DFT-PBE predicts that InSc₄Gd₃O₁₂ (space group P3m1) (remark: doubtful: the cell and its end members may not have kept one structure) has a mixing energy relative to GdScO₃ and ScInO₃ in the P3̄m1 structure of 9.126 meV atom⁻¹.
MACE-MPA-0 (machine-learned potential) gives In₃Sc₄GdO₁₂ (space group P3m1) (remark: doubtful: the cell and its end members may not have kept one structure) a mixing energy relative to GdScO₃ and ScInO₃ in the P3̄m1 structure of 13.31 meV atom⁻¹.